{"formula": "(SH + H)/Ge(100)-(2×1) (one pair on each dimer, every SH on the same side of the row)", "case": "etch step (*Ge)2(*GeH)Ge(SH) + HBr(g) → (*Ge)2(*GeH)GeBr + H2S(g) (HBr replacing SH), the Ge atom with initial neighbours S 2.27 Å, Ge 2.45 Å, Ge 2.46 Å, Ge 2.51 Å, cleaving its 2.27 Å bond, 1.28 nm² slab cell", "xc": "r2SCAN+rVV10", "remark": "its k-points omit Γ, so the gap may be too wide", "E_LUMO of the reacted slab (E_vac = 0, any gas product removed) [eV]": -4.09}
{"formula": "β-Si3N4(0001) with 6.0 NH2 and 6.0 NH per nm²", "case": "band of the N-H stretch of NH bonded to two Si (one mode per cell) at the reacting site after the step N-H* + HfBr4 → N-HfBr3* + HBr, 1.5 nm² cell", "xc": "rev-vdW-DF2", "remark": "such values missed their lab check in r2SCAN+rVV10; the product may have lower forms", "harmonic normal-mode frequency [1/cm]": 3410}